Simulation summary

DD-r²SCAN predicts that a substitutional Zn atom paired with the Si self-interstitial (Zn_Si–Siᵢ) in diamond cubic silicon [Fd-3m] (overall spin moment 1 μB when the defect charge is +1, 0 μB when it is 0) (remark: it has rearranged away from the named sites) has a ΔQ (+1/0) of 0.27 amu^½ Å and a largest shift in atomic position between the relaxed +1 and 0 charge states of 0.01 Å.
r²SCAN gives Mg on Ga's site next to Zn on Ga's site in wurtzite GaN [P63mc] (net spin 2 μB at charge 0 and 1 μB at charge -1) (remark: depends on the cell's size) a ΔQ (0/-1) of 0.35 amu^½ Å and a largest shift in atomic position between the relaxed 0 and -1 charge states of 0.02 Å.